1. CdS in F-43m, in tension along [100], other stresses relaxed: r²SCAN d(Cd–S) of the most stretched bond at tensile strain ε = 0% 2.544 angstrom, d(Cd–S) of the most stretched bond at tensile strain ε = 1% 2.545 angstrom, d(Cd–S) of the most stretched bond at tensile strain ε = 2.5% 2.548 angstrom, d(Cd–S) of the most stretched bond at tensile strain ε = 5% 2.552 angstrom, d(Cd–S) of the most stretched bond at tensile strain ε = 7.5% 2.558 angstrom, d(Cd–S) of the most stretched bond at tensile strain ε = 10% 2.566 angstrom